DFT results

* BiOSbSe₂ (space group Cmc2₁, no. 36): DFT-PBEsol (remark: doubtful: the cell and its end members may not have kept one structure) formation energy referenced to the Cmc21 phases of Bi₂OSe₂ and Sb₂OSe₂ 13.93 meV/atom